1. monoclinic Sn₂ZnCl₆ [C2, no. 5]: HSE theoretical minimum direct band gap 4.47 eV